LiYTi2O6 [R3] / SevenNet-l3i5 (machine-learned potential) / enthalpy of formation: -3.03 eV atom⁻¹
Al4RhCo [Cmmm, #65] / PET-OMat-S (machine-learned potential) / enthalpy of formation: -0.57 eV atom⁻¹